monoclinic ZrO2, Mn_Zr, charge +1, spin 2, about C1 symmetry / PBEsol on HSE06 geometries / sum of Mn atomic spin populations 2.74 electrons / sum of O atomic spin populations 1.25 electrons / sum of Zr atomic spin populations 0.01 electrons